DFT results

Crystal  Case  Method  Density of electronic states g(E) within roughly 0.2 eV on either side of the Fermi level [states/eV per atom]
Ga2La3Ge4  (001) film, approximately 8 Å thick, indexed in the ordered unit cell, with In on the outermost Ga sites  HISS+SOC  0.396